Calculated properties

r2SCAN on r2SCAN+rVV10 geometries run on Pca2_1 ZrO₂ (001) slab in vacuum (6 cation layers), polar axis c, 1×2 cell, 2 OH⁻ on the positive face and 2 H⁺ on the negative face, co-doped with 1 Nb for Zr and 1 N for O per 53 Å² cell, dopants in the outermost cation layer at the negative face (remark: not checked against measurements) finished: energy of solution of Nb from monoclinic NbON, releasing monoclinic ZrO₂ = -0.774 eV per Nb